Computed values

With HSE, we obtain for CdMgO5Zn3 (space group P1, #1) (ε = +2.4% along [010], all other strain components zero) a mean distance to the nearest neighbour of 2.014 Å, a shortest distance from O to its first shell of neighbours of 1.979 Å and a longest distance from O to its first shell of neighbours of 2.211 Å. Calculations on NbNi8 (space group I4/mmm) (+0.75% biaxial strain in the (100) plane) with GGA-PBEsol yield a density of states within about 0.2 eV of the Fermi level of 1.314 states/eV per atom, a spin polarisation near the Fermi level of -19.08 %, a largest spin moment on one atom of 0.127 μB, an energy relative to the unstrained cell of 1.444 meV/atom and a mean in-plane stress, positive in tension of 3.042 GPa. Calculations on C4H4O2 (space group P2_1, #4) (external pressure of 2 GPa) with DFT-LDA yield an electron effective mass of 1.64 m_e. Calculations on Al2GaInO6 (space group Cm, #8) with r²SCAN yield a static dielectric constant of 14. With r²SCAN, we obtain for Co4InSc5 (space group P4/mmm, #123) an elastic constant C44 of 61.23 GPa, a largest spin moment on one atom of 1.285 μB, a Poisson's ratio (Hill average) of 0.233, a longitudinal speed of sound in a polycrystal of 5.517 km/s, a transverse speed of sound in a polycrystal of 3.255 km/s and an elastic Debye temperature of 418.0 K. With TASK, we obtain for BiPTe3 (space group R3m, #160) (remark: doubtful) a hole mass (harmonic mean over directions) of 0.250 m_e. Calculations on Mg2Pb5Se2Te5 (space group R3m, #160) with r²SCAN yield a volume of 31 Å³/atom. With GGA-PBEsol, we obtain for AlAuS2 (space group R3m, #160) a formation energy of -0.6 eV/atom. Calculations on Cr2S3Se (space group P3m1, #156) (biaxially strained by +0.5% in the (0001) plane) with r2SCAN+D3(BJ) yield a strain normal to the (0001) plane of -0.379 %. With r²SCAN, we obtain for Ta12FeOs3 (space group I4/mmm) a volume of 17 Å³/atom. Calculations on Ca2O8Si3 (space group C2/m, #12) with DFT-LDA yield a calculated smallest direct gap of 4.678 eV. Calculations on AgEuPt4 (space group F-43m, #216) with HISS (remark: not the ground state) yield a spin polarisation near the Fermi level of 15.36 % and a largest spin moment on one atom of 6.918 μB.